Within r²SCAN, CaV2O6 (calcium vanadium oxide) (No. 62) is found to have a net moment of 0.00 μB/atom.